wurtzite-type AlN with calcium substituted on 16.7% and hafnium on 16.7% of the cation sites, (0001) film, -2% biaxial strain, one Al32Ca8Hf8N48 SQS, single-domain
functional: PBEsol
remark: not checked against measurements
stiffness tensor element c11: 270 GPa
stiffness tensor element c12: 137 GPa
stiffness tensor element c13: 120 GPa
stiffness tensor element c33: 248 GPa
stiffness tensor element c44: 65 GPa